{"formula": "Ho-Pt-Al compound HoPtAl", "sg": "Pnma", "xc": "r2SCAN", "density [g/cc]": 11.13, "E_hull (compound itself excluded from the hull) [meV per atom]": -74, "electronic DOS g(E_F) [per eV per atom]": 0.42}
{"formula": "Ta-Ga-Sn compound Ta5GaSn2", "sg": "I4/mcm", "xc": "r2SCAN", "density [g/cc]": 13.90, "E_hull (compound itself excluded from the hull) [meV per atom]": 21, "crystal binding energy relative to isolated atoms [eV atom⁻¹]": 6.28, "electronic DOS g(E_F) [per eV per atom]": 0.56}
{"formula": "Sc4Bi3Te", "sg": "Cmmm", "xc": "r2SCAN+rVV10", "density [g/cc]": 7.35, "E_hull (compound itself excluded from the hull) [meV per atom]": 9, "crystal binding energy relative to isolated atoms [eV atom⁻¹]": 4.34, "electronic DOS g(E_F) [per eV per atom]": 0.33}
{"formula": "Co5SiB2", "sg": "I4/mcm", "xc": "r2SCAN", "density [g/cc]": 7.74, "E_hull (compound itself excluded from the hull) [meV per atom]": 15, "crystal binding energy relative to isolated atoms [eV atom⁻¹]": 5.31, "electronic DOS g(E_F) [per eV per atom]": 0.36}
{"formula": "Ag2CdSnSeS3", "sg": "Pc", "xc": "r2SCAN+rVV10", "density [g/cc]": 5.16, "E_hull (compound itself excluded from the hull) [meV per atom]": 14, "crystal binding energy relative to isolated atoms [eV atom⁻¹]": 3.31}
{"formula": "perovskite CaZrS3", "xc": "r2SCAN+rVV10", "density [g/cc]": 3.43, "E_hull (compound itself excluded from the hull) [meV per atom]": 19, "crystal binding energy relative to isolated atoms [eV atom⁻¹]": 5.54}
{"formula": "yttrium silver chromium oxide YAgCr2O8", "sg": "I-4m2", "xc": "r2SCAN+U", "density [g/cc]": 4.44, "E_hull (compound itself excluded from the hull) [meV per atom]": 1}
{"formula": "Na4SiO4", "sg": "P-1", "expt.": "density 2.5 g/cm³", "xc": "r2SCAN", "density [g/cc]": 2.69, "E_hull (compound itself excluded from the hull) [meV per atom]": -71, "crystal binding energy relative to isolated atoms [eV atom⁻¹]": 4.54}
{"formula": "SrSnSiO5", "sg": "C2/c", "xc": "r2SCAN", "density [g/cc]": 5.05, "crystal binding energy relative to isolated atoms [eV atom⁻¹]": 5.73}
{"formula": "NaCl-type BaO", "expt.": "density 6.001 g/cm³ (rock salt, 296 K, X-ray density)", "xc": "r2SCAN", "density [g/cc]": 5.87, "E_hull (compound itself excluded from the hull) [meV per atom]": -502}
{"formula": "LiIO3", "sg": "P6_3", "expt.": "density 4.5 g/cm³ (point group 6)", "xc": "r2SCAN", "density [g/cc]": 4.52, "E_hull (compound itself excluded from the hull) [meV per atom]": -66, "crystal binding energy relative to isolated atoms [eV atom⁻¹]": 3.27}
{"formula": "Cu2CdSiTe2S2", "sg": "Fmm2", "xc": "r2SCAN+rVV10", "density [g/cc]": 5.31, "E_hull (compound itself excluded from the hull) [meV per atom]": 73, "crystal binding energy relative to isolated atoms [eV atom⁻¹]": 3.55}
{"formula": "In2AlN3", "sg": "Cmc21", "xc": "r2SCAN+rVV10", "density [g/cc]": 6.09, "crystal binding energy relative to isolated atoms [eV atom⁻¹]": 4.49}
{"formula": "yttrium gallium telluride YGaTe2", "sg": "R-3m", "xc": "r2SCAN+rVV10", "density [g/cc]": 5.60, "E_hull (compound itself excluded from the hull) [meV per atom]": 92, "crystal binding energy relative to isolated atoms [eV atom⁻¹]": 4.16}
{"formula": "nickel hafnium bromide NiHfBr6", "sg": "R3", "xc": "r2SCAN+U", "density [g/cc]": 4.90, "E_hull (compound itself excluded from the hull) [meV per atom]": 1}
{"formula": "lanthanum zinc telluride La4ZnTe3", "sg": "Cmmm", "xc": "r2SCAN", "density [g/cc]": 6.20, "E_hull (compound itself excluded from the hull) [meV per atom]": 21, "electronic DOS g(E_F) [per eV per atom]": 0.50}
{"formula": "La2Fe2Si2N", "sg": "C2/m", "xc": "r2SCAN", "density [g/cc]": 6.00, "E_hull (compound itself excluded from the hull) [meV per atom]": 73, "crystal binding energy relative to isolated atoms [eV atom⁻¹]": 5.23, "electronic DOS g(E_F) [per eV per atom]": 0.38}
{"formula": "sodium calcium iridium oxide NaCa3IrO6", "sg": "R-3c", "xc": "r2SCAN", "density [g/cc]": 5.24, "E_hull (compound itself excluded from the hull) [meV per atom]": -3, "crystal binding energy relative to isolated atoms [eV atom⁻¹]": 5.20}
{"formula": "Ga2TeS2", "sg": "I41md", "xc": "r2SCAN", "density [g/cc]": 4.21, "E_hull (compound itself excluded from the hull) [meV per atom]": -21, "crystal binding energy relative to isolated atoms [eV atom⁻¹]": 3.45}
{"formula": "Rb2InGe4As7", "sg": "Cm", "case": "ISPIN = 1", "xc": "r2SCAN+rVV10", "density [g/cc]": 4.65, "crystal binding energy relative to isolated atoms [eV atom⁻¹]": 3.27}
{"formula": "Nb3Cl7", "sg": "Cmce", "expt.": "density 3.78 g/cm³", "xc": "r2SCAN+rVV10", "density [g/cc]": 3.84, "E_hull (compound itself excluded from the hull) [meV per atom]": -11, "crystal binding energy relative to isolated atoms [eV atom⁻¹]": 4.55}
{"formula": "Zr3AsTe3", "sg": "P21/m", "xc": "r2SCAN+rVV10", "density [g/cc]": 6.69, "E_hull (compound itself excluded from the hull) [meV per atom]": 16, "crystal binding energy relative to isolated atoms [eV atom⁻¹]": 5.22, "electronic DOS g(E_F) [per eV per atom]": 0.46}
{"formula": "Pr-Hg compound PrHg6", "sg": "P4/mmm", "xc": "r2SCAN", "density [g/cc]": 12.24, "E_hull (compound itself excluded from the hull) [meV per atom]": 22, "electronic DOS g(E_F) [per eV per atom]": 0.48}
{"formula": "niobium molybdenum oxide NbMo2O6", "sg": "P4_2/mnm", "xc": "r2SCAN", "density [g/cc]": 6.11, "E_hull (compound itself excluded from the hull) [meV per atom]": 54, "crystal binding energy relative to isolated atoms [eV atom⁻¹]": 6.16}